HfSi5CGe5 [#156] by rSCAN -> near-Fermi-level density of states (DOS, window half-width ≈ 0.4 eV) 0.243 states/eV per atom
Hf2ZrTaW4Si4 [#38] by HSE -> near-Fermi-level density of states (DOS, window half-width ≈ 0.4 eV) 0.510 states/eV per atom
As3Al5N7P [#156], in the In3Al5N7P lattice by GGA-PBEsol -> near-Fermi-level density of states (DOS, window half-width ≈ 0.4 eV) 0.147 states/eV per atom
Ir3Ge7-type Mo3Sb7, +1% uniaxial deformation along [001] by r²SCAN -> near-Fermi-level density of states (DOS, window half-width ≈ 0.4 eV) 0.810 states/eV per atom, E_strained − E_unstrained 0.771 meV atom⁻¹, uniaxial stress σ (positive in tension) 1.110 GPa
In3Al3As5Sb [#156], in the In3Al3P5Sb lattice by LDA -> near-Fermi-level density of states (DOS, window half-width ≈ 0.4 eV) 0.067 states/eV per atom
ZnTi2O4 [#227], -1% (111) biaxial strain by GFN1-xTB (tight binding) -> near-Fermi-level density of states (DOS, window half-width ≈ 0.4 eV) 1.263 states/eV per atom, E_strained − E_unstrained 0.790 meV atom⁻¹, mean biaxial stress (tension positive) -1.543 GPa
Mo3GaC2 [P63/mmc] by HSE -> near-Fermi-level density of states (DOS, window half-width ≈ 0.4 eV) 0.539 states/eV per atom
VCoGe [#62] by vdW-DF3-opt1 -> near-Fermi-level density of states (DOS, window half-width ≈ 0.4 eV) 0.907 states/eV per atom
o-Ni4B3 by LDA -> near-Fermi-level density of states (DOS, window half-width ≈ 0.4 eV) 0.346 states/eV per atom
Y8P4TeSe3 [#44], 1 GPa by SG4 -> near-Fermi-level density of states (DOS, window half-width ≈ 0.4 eV) 0.351 states/eV per atom
LaRuC2 [#76] by r²SCAN -> near-Fermi-level density of states (DOS, window half-width ≈ 0.4 eV) 0.500 states/eV per atom, energy per atom referenced to the Cmcm structure 21.88 meV atom⁻¹
Ru3Pd3Al5Sn [#35], (001) biaxial strain, ε_∥ = +1%, ε_⊥ = 0 by GGA-PBEsol -> near-Fermi-level density of states (DOS, window half-width ≈ 0.4 eV) 0.257 states/eV per atom, E_strained − E_unstrained 3.700 meV atom⁻¹, mean biaxial stress (tension positive) 4.218 GPa
ZrMo4Se10 [#164] by r2SCAN-L -> near-Fermi-level density of states (DOS, window half-width ≈ 0.4 eV) 0.601 states/eV per atom
V11Mn [#71] by r2SCAN+rVV10 -> near-Fermi-level density of states (DOS, window half-width ≈ 0.4 eV) 1.391 states/eV per atom
Pb3Si5C6Ge2 [#156], in the Sn3Si5C6Ge2 lattice by rev-vdW-DF2 -> near-Fermi-level density of states (DOS, window half-width ≈ 0.4 eV) 0.248 states/eV per atom
AgIn8Bi2 [#12], -1.2% (100) biaxial strain by r²SCAN -> near-Fermi-level density of states (DOS, window half-width ≈ 0.4 eV) 0.427 states/eV per atom
Cr2MoVN4 [#156], P3m1 ordering, 4% unlike pairs by HSE -> near-Fermi-level density of states (DOS, window half-width ≈ 0.4 eV) 0.344 states/eV per atom
Co8Mn3FeGa4 [#221] by WC -> near-Fermi-level density of states (DOS, window half-width ≈ 0.4 eV) 0.595 states/eV per atom, spin polarization near E_F 51.85 %, largest local magnetic moment (spin contribution) 2.659 μ_B
InRuO3 [#62] by r2SCAN+rVV10 -> near-Fermi-level density of states (DOS, window half-width ≈ 0.4 eV) 0.334 states/eV per atom, spin polarization near E_F -77.37 %, largest local magnetic moment (spin contribution) 0.798 μ_B
W6Ni7 [#166] by LDA -> near-Fermi-level density of states (DOS, window half-width ≈ 0.4 eV) 1.078 states/eV per atom
CoAg6Al [#123], in the CoPt6Al lattice by r²SCAN (remark: doubtful) -> near-Fermi-level density of states (DOS, window half-width ≈ 0.4 eV) 0.302 states/eV per atom
Ba3Al2GeSi [#15] by GGA-PBEsol -> near-Fermi-level density of states (DOS, window half-width ≈ 0.4 eV) 0.526 states/eV per atom, ΔE relative to the Imm2 configuration -0.225 meV atom⁻¹
PtNi3Cu2 [#164] by GGA-PBEsol -> near-Fermi-level density of states (DOS, window half-width ≈ 0.4 eV) 1.248 states/eV per atom, spin polarization near E_F -34.41 %, G_H 85.33 GPa, Young's modulus E in the Hill approximation 225.7 GPa, single-crystal elastic constant C11 354.9 GPa, single-crystal elastic constant C12 145.2 GPa
MnPtS2 [R-3m], spins ferromagnetic by GGA-PBEsol -> near-Fermi-level density of states (DOS, window half-width ≈ 0.4 eV) 0.508 states/eV per atom, spin polarization near E_F 16.13 %, largest local magnetic moment (spin contribution) 1.860 μ_B
YBa2Au3O6 [#123] by r²SCAN -> near-Fermi-level density of states (DOS, window half-width ≈ 0.4 eV) 0.083 states/eV per atom
LuCrB4 [#65], in the ScCrB4 lattice by r²SCAN -> near-Fermi-level density of states (DOS, window half-width ≈ 0.4 eV) 0.191 states/eV per atom
FeCo2Ni9 [#123] by GGA-PBEsol -> near-Fermi-level density of states (DOS, window half-width ≈ 0.4 eV) 1.249 states/eV per atom, spin polarization near E_F -69.24 %, largest local magnetic moment (spin contribution) 2.758 μ_B, MAE per atom (> 0 for easy axis) -0.023 meV atom⁻¹, K_MCA (> 0 for an easy axis) -0.350 MJ/m³, orbital moment m_orb of the most strongly magnetic element 0.052 μ_B
Pb4Hg2S5Se [#156], in the Cd4Hg2S5Se lattice by GGA-PBEsol -> near-Fermi-level density of states (DOS, window half-width ≈ 0.4 eV) 0.190 states/eV per atom
MgY2Ni9 [#160], +1.5% (10-10) biaxial strain by r²SCAN -> near-Fermi-level density of states (DOS, window half-width ≈ 0.4 eV) 0.837 states/eV per atom, spin polarization near E_F -41.42 %, largest local magnetic moment (spin contribution) 0.414 μ_B
C18H10F2N2O4 [#2] by optB86b-vdW -> near-Fermi-level density of states (DOS, window half-width ≈ 0.4 eV) 0.089 states/eV per atom
NpCo2Si2 [I4/mmm] by HSE -> near-Fermi-level density of states (DOS, window half-width ≈ 0.4 eV) 0.344 states/eV per atom, largest local magnetic moment (spin contribution) 3.123 μ_B
ordered RuSi0.5Ge0.5 [#225] by WC -> near-Fermi-level density of states (DOS, window half-width ≈ 0.4 eV) 0.213 states/eV per atom